DFT results

HfO2 (P42/nmc), (100) surface, 5.4 Å film / DFT-LDA / conduction band minimum below the vacuum level 2.43 eV [lab value: HfO2 (phase not stated): electron affinity = 2.5 eV]
GeSiO4(100) (Pmn21), 8.3 Å thin film / HSE06@PBE / conduction band minimum below the vacuum level 5.40 eV
CdZnTe2(11-20) (P3m1), 4.5 Å thin film / DFT (PBE) / conduction band minimum below the vacuum level 3.23 eV
4H-ZnS(11-20), 7.6 Å thin film / DFT-LDA / conduction band minimum below the vacuum level 3.62 eV [lab value: ZnS (cubic, F-43m): electron affinity = 3.9 eV (298 K)]
SnPbSeTe(100) (P4/nmm), 4.4 Å thin film / r2SCAN meta-GGA / conduction band minimum below the vacuum level 3.46 eV
InGaSSe (R3m), isolated sheet, 1 layer thick / HSE06@PBE / conduction band minimum below the vacuum level 4.20 eV
WMoSe4 (Pmma), isolated sheet, 1 layer thick / rev-vdW-DF2 / conduction band minimum below the vacuum level 3.93 eV
Sb4Se3Te3 (P2/m), isolated sheet, 1 layer thick / rev-vdW-DF2 / conduction band minimum below the vacuum level 4.95 eV
Sc2TiSiO7(010) (Cm), 13.1 Å thin film / DFT (PBE) / conduction band minimum below the vacuum level 2.55 eV
GaAl4P5(100) (I-4m2), 5.8 Å thin film / r2SCAN meta-GGA / conduction band minimum below the vacuum level 5.10 eV
wurtzite InP(11-20) (P63mc), 6.2 Å thin film / HSE06@PBE / conduction band minimum below the vacuum level 3.98 eV [lab value: InP (F-43m): electron affinity = 4.4 eV (approximate value)]
brookite TiO2(010), 13.9 Å thin film / r2SCAN meta-GGA / conduction band minimum below the vacuum level 5.38 eV [lab value: TiO2 (rutile, P42/mnm): electron affinity = 4 eV (single crystal, derived from Au barrier height, assuming effective mass 9 m0, Au Schottky barrier)]
wurtzite InAs(11-20), 6.6 Å thin film / DFT (PBE) / conduction band minimum below the vacuum level 4.14 eV [lab value: InAs (zincblende, F-43m): electron affinity = 4.9 eV (298 K)]
Sb2SeTe2 (R3m), isolated sheet, 2 layers thick / HSE06 hybrid DFT (remark: doubtful) / conduction band minimum below the vacuum level 4.08 eV
Ga2Al3P2As3 (Imm2), (100) surface, 6.0 Å film / HSE06@PBE / conduction band minimum below the vacuum level 4.78 eV
3R-MoS2 (R3m), sheet, 1 layer / DFT-LDA / conduction band minimum below the vacuum level 4.22 eV [lab value: MoS2 (P63/mmc): electron affinity = 4 eV]
rock salt MgSe(001), 13.6 Å thin film / DFT (PBE) / conduction band minimum below the vacuum level 3.45 eV
InGaPAs(11-20) (R3m), 4.1 Å thin film / HSE06@PBE / conduction band minimum below the vacuum level 3.34 eV
Pb3Se2Te(010) (C2/m), 13.4 Å thin film / DFT (PBE) / conduction band minimum below the vacuum level 3.99 eV
GaAlN2(11-20) (P3m1), 6.3 Å thin film / DFT (PBEsol) / conduction band minimum below the vacuum level 3.64 eV
Ag2LiCl2Br(11-20) (P3m1), 7.7 Å thin film / LAK / conduction band minimum below the vacuum level 3.70 eV
HfZrO4(010) (P21/m), 3.6 Å thin film / DFT (PBE) / conduction band minimum below the vacuum level 2.47 eV
rutile GeO2(110) (P42/mnm), 15.7 Å thin film / DFT (PBEsol) / conduction band minimum below the vacuum level 6.37 eV
AgCl(10-10) (P63mc), 3.6 Å thin film / HSE06@PBE / conduction band minimum below the vacuum level 3.34 eV [lab value: AgCl (Fm-3m): electron affinity = 3 eV]
VOCl (Pmmn), isolated sheet, 1 layer thick / r2SCAN meta-GGA / conduction band minimum below the vacuum level 5.46 eV
In2Al3P5(100) (Imm2), 4.0 Å thin film / HSE06@PBE / conduction band minimum below the vacuum level 3.45 eV
tetragonal ZrO2(100), 16.3 Å thin film / HSE06@PBE / conduction band minimum below the vacuum level 1.44 eV [lab value: ZrO2 (phase not stated): electron affinity = 2.5 eV]
cristobalite SiO2(100) (P41212), 10.1 Å thin film / DFT (PBE) / conduction band minimum below the vacuum level 4.22 eV [lab value: SiO2 (amorphous): electron affinity = 0.9 eV (300 K, approximate)]
SnSiO4, (010)-oriented film, ~9 Å slab cut parallel to {100} of the tetragonal parent structure, with Se occupying the outermost O sites / HSE06 hybrid DFT / conduction band minimum below the vacuum level 4.38 eV
Li2VAlO4(100) (Pmmn), 10.1 Å thin film / DFT (PBEsol) / conduction band minimum below the vacuum level 2.40 eV
LiBC(11-20) (P63/mmc), 5.5 Å thin film / DFT (PBEsol) / conduction band minimum below the vacuum level 3.38 eV
Al2TeSe, isolated sheet / DFT (PBE) (remark: doubtful) / conduction band minimum below the vacuum level 3.64 eV